Computed values

r2SCAN+rVV10 run on amorphous SiO2 with 4.1 Si-CH3 per nm², etch step (*O)3Si(CH3) + HF(g) + H2O(g) → (*O)2SiF(CH3) + *OH + H2O(g) (HF breaking the Si-O back bond, with H2O as the proton's relay), at the Si that starts bonded to O at 1.61, O at 1.64, O at 1.66 and C at 1.84 Å, whose 1.66 Å bond breaks, 1.45 nm² cell (remark: may include the release of crowding strain; one patch of a glass that a learned potential made; one site of one small amorphous model) finished: zero-point correction to the reaction energy (from the separated reactants to the separated products) = 0.07 eV
r2SCAN+rVV10 run on Si(001)-(2×1)-H surface with SB steps (rebonded), reaction H(g) + H* → H2(g) (abstraction by a radical) at a surface Si atom that is rebonded to a step, 4.73 nm² cell finished: zero-point correction to the reaction energy (from the separated reactants to the separated products) = 0.06 eV
r2SCAN+rVV10 run on clean Si(001)-2×1, reaction SiCl2(g) → SiCl2* (addition to dangling bonds; the Si atom bridges the two sites) at the two atoms of one dimer (bare Ge and bare Ge), 2.36 nm² cell finished: zero-point correction to the reaction energy (from the separated reactants to the product) = 0.07 eV
r2SCAN+rVV10 run on Re(0001) with 3.8 F per nm² on its terrace, etch step *ReF2 + *F → ReF3(g) (the Re is an adatom, and takes F from the terrace), 1.05 nm² cell (remark: the open-shell product is less sure) finished: zero-point correction to the reaction energy (to the separated products) = -0.02 eV
r2SCAN+rVV10 run on bare GaN(10-10), etch step (*N)2(*NH)GaCl → the surface without it + GaCl(g) (GaCl leaving; once the site has reacted with 1 HCl), 0.99 nm² cell finished: zero-point correction to the reaction energy (to the separated products) = -0.12 eV
r2SCAN+rVV10 run on Pt(111) bearing 5.6 terrace Cl per nm², etch step *PtCl2 + *Cl → PtCl3(g) (the Pt is an adatom, and takes Cl from the terrace), 1.07 nm² cell (remark: its electronic state is in doubt; the open-shell product is less sure) finished: zero-point correction to the reaction energy (to the separated products) = -0.04 eV
r2SCAN+rVV10 run on glassy AlN, reaction Al-N + HCl → Al-Cl + H-N of one molecule with one Al-N bond, at one 1.86 Å bond picked for a low transition state and for a low product, with the attacked Al bonded to 4 N, and the leaving N to 4 Al at angles of 86°, 107° and 162° to the bond (remark: a learned potential made the glass; other bonds change too; the molecule falls apart with no barrier; the attacked bond doesn't fully break) finished: zero-point correction to the reaction energy (from the free gas and the empty glass) = 0.15 eV
r2SCAN+rVV10 run on glassy La2O3, reaction La-O + HF → La-F + H-O of one molecule with one La-O bond, at one 2.39 Å bond picked as typical, with the attacked La bonded to 6 O, and the leaving O to 4 La at angles of 91°, 99° and 159° to the bond (remark: a learned potential made the glass; other bonds change too; the molecule falls apart with no barrier; the attacked bond doesn't fully break) finished: zero-point correction to the reaction energy (from the free gas and the empty glass) = 0.10 eV